Calculated properties

Calculations on BaCaZn<sub>2</sub> (R3m, no. 160) with HSE06 yield a volume of 34.9 A^3/atom. With HSE06, we obtain for Nb<sub>2</sub>Mo<sub>5</sub>W<sub>5</sub> (P2/c, no. 13) (-0.5% biaxial strain in the (001) plane) a volume of 15.8 A^3/atom. With r2SCAN, we obtain for BaPb3O4 (P-62c) a volume of 21.0 A^3/atom. With PBEsol, we obtain for V2Co3NiSi6 (R3m) a volume of 12.9 A^3/atom. Calculations on Rh3IrAl4 (P4/mmm) with HISS+SOC yield a volume of 13.0 A^3/atom. With PBEsol, we obtain for NbSiC2 (Pmc21) a volume of 11.6 A^3/atom. Calculations on La<sub>2</sub>Pt<sub>2</sub>SiGe<sub>3</sub> (Amm2, no. 38) (-1.5% uniaxial strain along [001]) with PET-OMat-S (machine-learned potential) yield a volume of 21.0 A^3/atom. Calculations on Na<sub>2</sub>RbAsF<sub>6</sub> (Fm-3m, no. 225) with HSE06 yield a volume of 19.7 A^3/atom.